We ran vdW-DF-C09 on the tetragonal V7Cr(100) surface (space group I4/mmm) (4.2-Å-thick slab) and found that its work function φ is 4.30 eV.